Calculated properties

Compound; Space group; Functional; Result
Ba2SbSe5Sn; Cmc21; r²SCAN+rVV10; "orbital-resolved DOS at EF for Ba 5d (eV⁻¹ per Ba atom) 0.056; orbital-resolved DOS at EF for Sn 5s (eV⁻¹ per Sn atom) 0.15; orbital-resolved DOS at EF for Sn 5p (eV⁻¹ per Sn atom) 0.079; orbital-resolved DOS at EF for Sb 5s (eV⁻¹ per Sb atom) 0.006; orbital-resolved DOS at EF for Sb 5p (eV⁻¹ per Sb atom) 0.53; orbital-resolved DOS at EF for Se 4p (eV⁻¹ per Se atom) 0.11"
hexagonal ErH3; -; r2SCAN; "orbital-resolved DOS at EF for Er 5d (eV⁻¹ per Er atom) 0.014; orbital-resolved DOS at EF for H 1s (eV⁻¹ per H atom) 0.003"
AuLa2Sn; Amm2; r2SCAN; "orbital-resolved DOS at EF for La 5d (eV⁻¹ per La atom) 1.09; orbital-resolved DOS at EF for La 4f (eV⁻¹ per La atom) 0.094; orbital-resolved DOS at EF for Au 5d (eV⁻¹ per Au atom) 0.088; orbital-resolved DOS at EF for Sn 5s (eV⁻¹ per Sn atom) 0.013; orbital-resolved DOS at EF for Sn 5p (eV⁻¹ per Sn atom) 0.24"
ScGe; Cmcm; r2SCAN; "orbital-resolved DOS at EF for Sc 3d (eV⁻¹ per Sc atom) 0.71; orbital-resolved DOS at EF for Ge 4s (eV⁻¹ per Ge atom) 0.005; orbital-resolved DOS at EF for Ge 4p (eV⁻¹ per Ge atom) 0.19"
PtSnZr; P63mc; r2SCAN; "orbital-resolved DOS at EF for Zr 4d (eV⁻¹ per Zr atom) 0.27; orbital-resolved DOS at EF for Pt 5d (eV⁻¹ per Pt atom) 0.088; orbital-resolved DOS at EF for Sn 5s (eV⁻¹ per Sn atom) 0.002; orbital-resolved DOS at EF for Sn 5p (eV⁻¹ per Sn atom) 0.056"
CaRh2In3; Cmcm; r2SCAN; "orbital-resolved DOS at EF for Ca 3d (eV⁻¹ per Ca atom) 0.42; orbital-resolved DOS at EF for Rh 4d (eV⁻¹ per Rh atom) 0.49; orbital-resolved DOS at EF for In 5s (eV⁻¹ per In atom) 0.048; orbital-resolved DOS at EF for In 5p (eV⁻¹ per In atom) 0.40"
LaSb4ScY2; P2/m; r²SCAN+rVV10; "orbital-resolved DOS at EF for La 5d (eV⁻¹ per La atom) 0.14; orbital-resolved DOS at EF for La 4f (eV⁻¹ per La atom) 0.031; orbital-resolved DOS at EF for Y 4d (eV⁻¹ per Y atom) 0.12; orbital-resolved DOS at EF for Sc 3d (eV⁻¹ per Sc atom) 0.14; orbital-resolved DOS at EF for Sb 5s (eV⁻¹ per Sb atom) 0.00; orbital-resolved DOS at EF for Sb 5p (eV⁻¹ per Sb atom) 0.084"
CuInSe2TeZr; Cmcm; r²SCAN+rVV10; orbital-resolved DOS at EF for Se 4p (eV⁻¹ per Se atom) 0.006